| Crystal | Space group | Case | measured | Theory | Remark | Result |
|---|---|---|---|---|---|---|
| trigonal TaSi<sub>2</sub>C<sub>2</sub>Sn | P3m1, trigonal | (11-20) surface plane, t<sub>film</sub> = 6.2 Å | - | PET-OMat-S (machine-learned potential) | - | surface energy 1.54 J/m² |
| MgZnTe2 | P3m1 | (11-20) surface, 4.4 Å film | - | GGA-PBEsol | - | mean distance to the nearest neighbour 2.606 Å; distance between the film's outermost nuclei 2.871 Å; shortest distance between two atoms 2.562 Å |
| cubic WSBr | F-43m, cubic | (001) surface plane, t<sub>film</sub> = 10.1 Å | - | PW91 | - | calculated band gap 0.72 eV |
| CsCl-type MnV | - | (110) surface plane, t<sub>film</sub> = 4.1 Å | - | WC | doubtful | density of states within about 0.2 eV of the Fermi level 1.393 states/eV per atom |
| NaLiLa2Ti4O12 | I4/mmm | - | - | GGA-PBE | doubtful: it includes the strain energy of another functional's geometry | energy of formation -2.99 eV per atom |
| trigonal Al<sub>3</sub>NiFe<sub>2</sub> | P-3m1, trigonal | - | - | GGA-PBE | doubtful | density of states within about 0.4 eV of the Fermi level 0.562 states/eV per atom |
| ZrSe<sub>2</sub> | - | freestanding sheet | - | GGA-PBE | - | ionization potential 5.62 eV |
| rock-salt NaCl | Fm-3m, cubic | (110) surface plane, t<sub>film</sub> = 15.8 Å | NaCl (Fm-3m): ionisation energy = 8.54 eV (photoelectric threshold) | GGA-PBEsol | - | ionization potential 6.24 eV |